At the rev-vdW-DF2//r2SCAN+rVV10 level, the reaction Br(surface) + 1/2 F2(g) → F(surface) + 1/2 Br2(g) on mixed Br/F-terminated Si(100)-(2×1), made from the one-Br-per-dimer-atom surface by replacing 0.8 Br per nm² with F (cell area 1.18 nm²) (remark: r2SCAN+rVV10 missed its lab check on metals) shows a mean ΔE_rxn from zero up to this coverage of -2.41 eV.
At the rev-vdW-DF2//r2SCAN+rVV10 level, the reaction N(g) → N(surface) on Nb(110) + 13.0 N/nm² (adsorbed on the bare surface) (cell area 0.92 nm²) (remark: r2SCAN+rVV10 missed its lab check; a rebuilt layer, which a real surface needn't reach) shows a mean ΔE_rxn from zero up to this coverage of -7.78 eV.